DFT results

1. amorphous In-Ga-Zn oxide (In:Ga:Zn = 2:1:1), In atom (bonded to 5 O; 2.87 Å from the defect) at an O vacancy holding two H (charge 0; as two H on metals; the missing O was bonded to 1 In, 1 Ga and 1 Zn; nearest metals Zn at 1.5 Å, Ga at 2.0 Å, In at 2.2 Å, Ga at 2.8 Å and Zn at 3.7 Å): DFT-r2SCAN (remark: not checked against measurements; a learned potential made the glass; with the core hole its sign may differ) initial-state In 1s binding-energy shift (relative to its element's mean in the defect-free film) -0.04 eV, initial-state In 1s binding-energy shift (relative to the same atom without the defect) -0.21 eV
2. amorphous InGaZnO4 (a-InGaZnO4), In atom (bonded to 6 O; 2.92 Å from the defect) at interstitial H (charge +1; as a hydroxyl; nearest metals Ga at 2.5 Å, Zn at 2.5 Å, Zn at 2.7 Å, Ga at 2.7 Å and Ga at 2.8 Å): DFT-r2SCAN (remark: not checked against measurements; a learned potential made the glass; includes a lasting rearrangement of the glass; without the cell's charged background, about 0.2 eV higher per unit of positive charge; with the core hole its sign may differ) initial-state In 1s binding-energy shift (relative to its element's mean in the defect-free film) -0.03 eV, initial-state In 1s binding-energy shift (relative to the same atom without the defect) 0.15 eV
3. amorphous In-Ga-Zn oxide (In:Ga:Zn = 2:1:3), In atom (bonded to 5 O; to 6 O without the defect; 2.22 Å from the defect) at an O vacancy (charge 0; the missing O was bonded to 2 In, 1 Ga and 1 Zn; nearest metals In at 1.9 Å, In at 2.2 Å, Ga at 2.4 Å, Zn at 3.0 Å and Zn at 3.4 Å): DFT-r2SCAN (remark: not checked against measurements; a learned potential made the glass; includes a lasting rearrangement of the glass; with the core hole its sign may differ) initial-state In 1s binding-energy shift (relative to its element's mean in the defect-free film) 0.55 eV, initial-state In 1s binding-energy shift (relative to the same atom without the defect) 0.35 eV
4. non-crystalline In–Ga–Zn oxide with [In]:[Ga]:[Zn] = 10:1:1, In atom (bonded to 6 O; 3.14 Å from the defect) at interstitial H (charge -1; as a hydroxyl; nearest metals In at 2.4 Å, In at 2.5 Å, In at 2.6 Å, In at 2.9 Å and In at 3.1 Å): DFT-r2SCAN (remark: not checked against measurements; a learned potential made the glass; it may ionize in a larger cell; metals trap two of the electrons, and in HSE06 such forms are almost never as stable as charge +1; without the cell's charged background, about 0.2 eV higher per unit of positive charge; with the core hole its sign may differ) initial-state In 1s binding-energy shift (relative to its element's mean in the defect-free film) -0.33 eV, initial-state In 1s binding-energy shift (relative to the same atom without the defect) -0.19 eV
5. amorphous In-Ga-Zn oxide (In:Ga:Zn = 3:1:1), In atom (bonded to 4 O and 1 H; to 5 O without the defect; 2.04 Å from the defect) at an O vacancy holding one H (charge +1; as H on metal; the missing O was bonded to 2 In and 1 Zn; nearest metals In at 1.9 Å, In at 2.2 Å, Zn at 3.0 Å, Ga at 3.2 Å and In at 3.7 Å): DFT-r2SCAN (remark: not checked against measurements; a learned potential made the glass; includes a lasting rearrangement of the glass; without the cell's charged background, about 0.2 eV higher per unit of positive charge; with the core hole its sign may differ) initial-state In 1s binding-energy shift (relative to its element's mean in the defect-free film) 0.25 eV, initial-state In 1s binding-energy shift (relative to the same atom without the defect) 0.47 eV
6. amorphous indium-gallium oxide (2:1 In:Ga), In atom (bonded to 7 O; 3.79 Å from the defect) at an O vacancy holding two H (charge 0; as two H on metals; the missing O was bonded to 4 In; nearest metals In at 2.1 Å, In at 2.2 Å, In at 2.6 Å, In at 2.6 Å and In at 3.5 Å): DFT-r2SCAN (remark: not checked against measurements; a learned potential made the glass; with the core hole its sign may differ) initial-state In 1s binding-energy shift (relative to its element's mean in the defect-free film) -0.09 eV, initial-state In 1s binding-energy shift (relative to the same atom without the defect) 0.23 eV
7. non-crystalline In–Ga–Zn oxide with [In]:[Ga]:[Zn] = 1:2:1, In atom (bonded to 6 O; 2.62 Å from the defect) at interstitial H (charge -1; as a hydroxyl; nearest metals In at 2.6 Å, Ga at 2.6 Å, In at 2.6 Å, Ga at 2.9 Å and Ga at 3.3 Å): DFT-r2SCAN (remark: not checked against measurements; a learned potential made the glass; metals trap two of the electrons, and in HSE06 such forms are almost never as stable as charge +1; includes a lasting rearrangement of the glass; without the cell's charged background, about 0.2 eV higher per unit of positive charge; with the core hole its sign may differ) initial-state In 1s binding-energy shift (relative to its element's mean in the defect-free film) -0.79 eV, initial-state In 1s binding-energy shift (relative to the same atom without the defect) -0.05 eV
8. amorphous indium-gallium oxide (1:1 In:Ga), In atom (bonded to 5 O; 3.36 Å from the defect) at interstitial H (charge -1; as a hydroxyl; nearest metals Ga at 2.5 Å, Ga at 2.5 Å, Ga at 2.5 Å, In at 2.5 Å and Ga at 3.1 Å): DFT-r2SCAN (remark: not checked against measurements; a learned potential made the glass; metals trap two of the electrons, and in HSE06 such forms are almost never as stable as charge +1; includes a lasting rearrangement of the glass; without the cell's charged background, about 0.2 eV higher per unit of positive charge; with the core hole its sign may differ) initial-state In 1s binding-energy shift (relative to its element's mean in the defect-free film) -0.21 eV, initial-state In 1s binding-energy shift (relative to the same atom without the defect) -0.26 eV
9. non-crystalline In–Ga–Zn oxide with [In]:[Ga]:[Zn] = 1:3:2, In atom (bonded to 5 O and 1 H; to 6 O without the defect; 2.03 Å from the defect) at an O vacancy holding two H (charge 0; as two H on metals; the missing O was bonded to 1 In, 1 Ga and 2 Zn; nearest metals Zn at 1.7 Å, Ga at 1.9 Å, Zn at 2.3 Å, In at 2.4 Å and Zn at 3.5 Å): DFT-r2SCAN (remark: not checked against measurements; a learned potential made the glass; with the core hole its sign may differ) initial-state In 1s binding-energy shift (relative to its element's mean in the defect-free film) 0.13 eV, initial-state In 1s binding-energy shift (relative to the same atom without the defect) -0.01 eV
10. non-crystalline In–Ga–Zn oxide with [In]:[Ga]:[Zn] = 1:1:2, In atom (bonded to 5 O; to 6 O without the defect; 2.31 Å from the defect) at an O vacancy (charge 0; the missing O was bonded to 1 In and 2 Ga; nearest metals Ga at 1.5 Å, Ga at 1.6 Å, In at 2.3 Å, Zn at 3.1 Å and Ga at 3.4 Å): DFT-r2SCAN (remark: not checked against measurements; a learned potential made the glass; with the core hole its sign may differ) initial-state In 1s binding-energy shift (relative to its element's mean in the defect-free film) 0.23 eV, initial-state In 1s binding-energy shift (relative to the same atom without the defect) 0.45 eV
11. amorphous In-Zn oxide (In:Zn = 5:1), In atom (with a share of the trapped electrons; neighbours O at 2.12, 2.16 and 2.19 Å; nearest metal Zn at 2.78 Å; 2.99 Å from the defect) at interstitial H (charge -1; as a hydroxyl; nearest metals Zn at 2.5 Å, In at 2.6 Å, In at 2.8 Å, In at 2.9 Å and In at 2.9 Å): DFT-r2SCAN (remark: not checked against measurements; a learned potential made the glass; it may ionize in a larger cell; metals trap two of the electrons, and in HSE06 such forms are almost never as stable as charge +1; includes a lasting rearrangement of the glass; without the cell's charged background, about 0.2 eV higher per unit of positive charge; with the core hole its sign may differ) initial-state In 1s binding-energy shift (relative to its element's mean in the defect-free film) 0.06 eV, initial-state In 1s binding-energy shift (relative to the same atom without the defect) 0.16 eV
12. amorphous indium-zinc oxide (1:2 In:Zn), In atom (bonded to 6 O; 3.59 Å from the defect) at an O vacancy holding two H (charge +2; as one H on metal and a hydroxyl; the missing O was bonded to 2 In and 2 Zn; nearest metals Zn at 2.0 Å, In at 2.1 Å, In at 2.6 Å, Zn at 3.0 Å and Zn at 3.0 Å): DFT-r2SCAN (remark: not checked against measurements; a learned potential made the glass; without the cell's charged background, about 0.2 eV higher per unit of positive charge; with the core hole its sign may differ) initial-state In 1s binding-energy shift (relative to its element's mean in the defect-free film) 0.23 eV, initial-state In 1s binding-energy shift (relative to the same atom without the defect) 0.10 eV